Computed values

SiO2 (C2/m), Br substituting for O (site 4 of 8), 1 in 24 by r2SCAN => substitution energy 6.04 eV
Ca5Sn2Sb (Fmmm, No. 69), Pb_Sn, 1 in 8 by LDA (remark: doubtful: it includes the strain energy of another functional's geometry) => substitution energy 0.16 eV
zinc-blende mercury(II) selenide, Ca_Hg, 1 in 16 by AM05 (remark: doubtful: it includes the strain energy of another functional's geometry) => substitution energy -2.79 eV
L12 MnNi3 (Pm-3m, No. 221), Pb_Mn, 1 in 8 by TM (remark: doubtful: it includes the strain energy of another functional's geometry) => substitution energy 1.25 eV
Cd3SSe2 (P31m, No. 157), Te_Se (site 2 of 2), 1 in 12 by r2SCAN => substitution energy 0.45 eV
eulytine-type bismuth orthogermanate, As_Bi, 1 in 8 by HSE06 => substitution energy 0.45 eV
In6Se5S (P3m1, No. 156), Cl_S, 1 in 4 by vdW-DF-cx (remark: doubtful: it includes the strain energy of another functional's geometry) => substitution energy 0.50 eV
SbPbF7 (P-1, No. 2), In_Pb, 1 in 4 by r2SCAN (remark: doubtful: it includes the strain energy of another functional's geometry) => substitution energy 1.57 eV